Computed values

Calculations on S/Al(110) with 8.9 S atoms nm⁻² adsorbed on the originally clean surface (0.90 nm² surface cell) with r2SCAN+rVV10 (remark: a rebuilt layer, which a real surface needn't reach; from a provisional projection) yield a S-Al ICOHP (avg.), added S attached to 3 Al of -4.53 eV and an average covalent bond order ICOBI between S and Al for newly added S bonded to 3 Al of 0.66.